Simulation summary

When C16 Zr₂Ni is calculated with r²SCAN, the magnetic moment is 0.0 μB/atom.

When Cr2Re [Fd-3m] is calculated with r²SCAN, the magnetic moment is 0.0 μB/atom.

We ran r²SCAN+rVV10 on tetragonal titanium zinc antimonide (Ti₅ZnSb₂) [I4/mcm, tetragonal] and found that its magnetic moment is 0.0 μB/atom.

When monoclinic titanium tin oxide (Ti₃SnO₈) [P2, monoclinic] is calculated with r²SCAN+U, the magnetic moment is 0.0 μB/atom.

When tetragonal copper zinc gallium telluride (CuZn₂GaTe₄) [I4̄, tetragonal] is calculated with HSE06+D3, the magnetic moment is 0.0 μB/atom.

When Al2SnO5 [Pnnm] is calculated with HSE, the magnetic moment is 0.0 μB/atom.

When tetragonal Sc-Cu-In compound Sc₂Cu₂In [P4/mbm, tetragonal] is calculated with r²SCAN+rVV10, the magnetic moment is 0.0 μB/atom.

We ran r²SCAN on NbRh [P4/mmm] and found that its magnetic moment is 0.0 μB/atom.

We ran r²SCAN+rVV10 on Be(OH)2 [P212121] and found that its magnetic moment is 0.0 μB/atom.

When BaLaF5 [P4/nmm] is calculated with r²SCAN, the magnetic moment is 0.0 μB/atom.

We ran GGA-PBEsol on tetragonal lanthanum iron silicide (LaFeSi) [P4/nmm, tetragonal] and found that its magnetic moment is 0.0 μB/atom.

When hexagonal hafnium molybdenum nitride (HfMoN₂) [P6₃/mmc, hexagonal] is calculated with HSE, the magnetic moment is 0.0 μB/atom.

We ran r²SCAN+rVV10 on hexagonal Sc₂CSb [P6₃/mmc, hexagonal] and found that its magnetic moment is 0.0 μB/atom.

When orthorhombic Sc-Ni-Rh compound Sc₆Ni₂Rh [Immm, orthorhombic] is calculated with r²SCAN, the magnetic moment is 0.0 μB/atom.

When monoclinic Ti₆C₃O₂ [C2/m, monoclinic] is calculated with r²SCAN, the magnetic moment is 0.0 μB/atom.

When orthorhombic La₂Ti₃O₈I₂ [Pbcn, orthorhombic] is calculated with r²SCAN+rVV10, the magnetic moment is 0.0 μB/atom.

When rhombohedral Ba-Ni-Zn compound Ba₂NiZn [R3m, rhombohedral] is calculated with r²SCAN+rVV10, the magnetic moment is 0.0 μB/atom.

We ran r²SCAN on tetragonal lanthanum ruthenium silicide (LaRu₂Si₂) [I4/mmm, tetragonal] and found that its magnetic moment is 0.0 μB/atom.

When beta-Li3PO4 [Pmn21] is calculated with r²SCAN, the magnetic moment is 0.0 μB/atom.

When α-GeS is calculated with rev-vdW-DF2, the magnetic moment is 0.0 μB/atom.

When monoclinic strontium aluminum selenide (SrAl₂Se₄) [C2/c, monoclinic] is calculated with r²SCAN, the magnetic moment is 0.0 μB/atom.

We ran HSEsol on tetragonal In₂GeTe₄ [I4̄, tetragonal] and found that its magnetic moment is 0.0 μB/atom.

When cubic zirconium tin oxide (Zr₃SnO₈) [P4̄3m, cubic] is calculated with r²SCAN, the magnetic moment is 0.0 μB/atom.

When monoclinic Rb-Hg-Bi compound Rb₃Hg₄Bi₂ [C2/m, monoclinic] is calculated with r²SCAN+rVV10, the magnetic moment is 0.0 μB/atom.

We ran r²SCAN+rVV10 on bloedite (Na₂Mg(SO₄)₂·4H₂O) and found that its magnetic moment is 0.0 μB/atom.

When monoclinic lanthanum vanadium oxide (La₅V₂O₁₂) [C2, monoclinic] is calculated with r²SCAN+U (remark: the magnetic order is undecided), the magnetic moment is 0.1 μB/atom.

We ran r²SCAN on BiAlTeO6 [P312] and found that its magnetic moment is 0.0 μB/atom.

We ran r²SCAN+rVV10 on monoclinic silver telluride (AgTe₂) [C2/m, monoclinic] and found that its magnetic moment is 0.0 μB/atom.

When tetragonal thorium copper germanide (ThCu₂Ge₂) [I4/mmm, tetragonal] is calculated with r²SCAN, the magnetic moment is 0.0 μB/atom.

When Ca5Al9 [R-3m] is calculated with r²SCAN, the magnetic moment is 0.0 μB/atom.

When CrB-type ScSi is calculated with r²SCAN, the magnetic moment is 0.0 μB/atom.

When rhombohedral ordered Hg₀.₅Cd₀.₅Te₀.₅Se₀.₅ [R3m, rhombohedral] is calculated with r²SCAN+rVV10, the magnetic moment is 0.0 μB/atom.